Calculated properties

MS0 gives Al3B2As5 [R3m] (+2.4% (10-10) biaxial strain, out-of-plane dimension fixed) a strain energy per atom of 15.42 meV atom⁻¹ and a half-trace of the in-plane stress tensor (compression negative) of 5.093 GPa.

r2SCAN meta-GGA predicts that Al3PSb2 [Imm2] (+3% biaxial strain in the (001) plane) has a strain energy per atom of 14.03 meV atom⁻¹ and a half-trace of the in-plane stress tensor (compression negative) of 2.773 GPa.

DFT (PBEsol) predicts that AlBN2 [Pmc21] (+1% biaxial strain in the (001) plane) has a strain energy per atom of 2.733 meV atom⁻¹ and a half-trace of the in-plane stress tensor (compression negative) of 5.453 GPa.

PET-OMAD-S+D3(BJ) (machine-learned potential) predicts that MgHgS2 [R-3m] (-0.5% biaxial strain in the (0001) plane) has a strain energy per atom of 0.267 meV atom⁻¹ and a half-trace of the in-plane stress tensor (compression negative) of -0.394 GPa.

MACE-MPA-0+D3(BJ) (machine-learned potential) predicts that B1 calcium telluride (biaxially strained by +1.5% in the (110) plane) has a strain energy per atom of 3.635 meV atom⁻¹ and a half-trace of the in-plane stress tensor (compression negative) of 1.212 GPa.

DFT (PBEsol) predicts that GaAlS2Se [Cm] (+0.5% biaxial strain in the (100) plane) has a strain energy per atom of 0.229 meV atom⁻¹ and a half-trace of the in-plane stress tensor (compression negative) of 0.432 GPa.

r2SCAN meta-GGA predicts that Be2C3 [Pnnm] (uniaxial strain ∥ [010]: +3.6%, transverse dimensions constant) has a strain energy per atom of 7.642 meV atom⁻¹ and a uniaxial stress (+ tensile, − compressive) of 7.942 GPa.

r2SCAN meta-GGA gives Ga2B4As3Sb3 [P3m1] (+2% (0001) biaxial strain, out-of-plane dimension fixed) a strain energy per atom of 10.67 meV atom⁻¹ and a half-trace of the in-plane stress tensor (compression negative) of 4.323 GPa.